Simulation summary

GW (G0W0@PBE) run on O3-type sodium cobalt oxide finished: calculated band gap Eg = 1.7 eV
hybrid DFT (HSE06) run on tetragonal tin silicide SnSi2 in No. 119, under biaxial strain of +0.8% in the (110) plane finished: calculated band gap Eg = 0.9 eV
optB86b-vdW run on trigonal Mg4As2O9 in No. 147, 67% unlike-species pairs, P-3 ordering finished: calculated band gap Eg = 1.5 eV
rVV10 run on hexagonal cadmium tin sulfide CdSnS2 in No. 187 finished: calculated band gap Eg = 0.0 eV
DFT (r2SCAN) run on SnGeBi4Te8, sheet finished: calculated band gap Eg = 0.9 eV
HSE06@PBE run on orthorhombic SnGeN2 in No. 46, under biaxial strain of +1.5% in the (001) plane finished: calculated band gap Eg = 1.2 eV
hybrid DFT (HSE06) run on SnZrO3 in Pm-3m finished: calculated band gap Eg = 2.7 eV
HSE06@PBE run on h-boron nitride in No. 194, under biaxial strain of +0.5% in the (0001) plane finished: calculated band gap Eg = 4.8 eV [experiment: unstrained BN (hexagonal (h-BN), P63/mmc): band gap = 5.8 eV (reflection)]
DFT (LDA) run on hexagonal potassium silver oxide KAgO in No. 194 finished: calculated band gap Eg = 0.0 eV
DFT (PBE) run on tetragonal sodium thallium zinc hydride NaTlZn2H6 in No. 123, at 5 GPa finished: calculated band gap Eg = 0.0 eV
DFT (PBE) run on hafnium zirconium tin sulfide HfZrSnS6, ultrathin sheet, strained +2.4% along both in-plane axes finished: calculated band gap Eg = 0.8 eV
hybrid DFT (HSE06) run on monoclinic SnC3O8 in No. 5 finished: calculated band gap Eg = 4.8 eV
PBEsol+D3(BJ) run on orthorhombic barium iodide in No. 62 finished: calculated band gap Eg = 3.4 eV
PBE0@PBE run on Si3CO8 in P1 finished: calculated band gap Eg = 8.6 eV
HSE06@PBE run on trigonal bismuth tribromide in No. 162 finished: calculated band gap Eg = 3.3 eV
DFT (r2SCAN) run on monoclinic Ag-In compound AgIn in No. 6, under biaxial strain of +0.8% in the (001) plane finished: calculated band gap Eg = 0.0 eV